Computed values

According to r2SCAN+U (on a learned potential's structures, which DFT didn't relax again where its forces were small, with any size correction from that potential's own relaxations), MoZr₂O₆ in P1̄, No. 2 has an interstitial H migration barrier along the lowest-energy path of 0.92 eV.